First-principles data

- WMoC2 [P6_3/mmc, hexagonal]: PET-OMat-S (machine-learned potential) formation energy -0.1 eV/atom
- SnZr2 [I4/mcm, tetragonal]: TM formation energy -0.6 eV/atom
- Sn2TiSe6 [C2/m, monoclinic]: r²SCAN+rVV10 formation energy -0.7 eV/atom
- In4AlN5 [I-4m2]: PBEsol formation energy -0.2 eV/atom
- Co2CaSiGe [I4mm, tetragonal]: optPBE-vdW formation energy -0.5 eV/atom
- PbMgCs2Se4 [I-42m, tetragonal]: HSE06 formation energy -1.0 eV/atom
- Al2B6N5P3 [P3m1, trigonal]: PBEsol formation energy -0.6 eV/atom
- AgNCO [P21/m]: rev-vdW-DF2 formation energy -0.3 eV/atom; vs measured: formation enthalpy = -95.4 kJ/mol
- In2H2IBr3 [P3m1]: rVV10 formation energy -0.3 eV/atom
- ZnBeSeTe [R3m, rhombohedral]: SevenNet-l3i5+D3(BJ) (machine-learned potential) formation energy -0.5 eV/atom
- Ba2ZnGe [Amm2]: MS2 formation energy -0.4 eV/atom
- GeZr2S3Se3 [P3m1, trigonal]: r²SCAN+rVV10 formation energy -1.2 eV/atom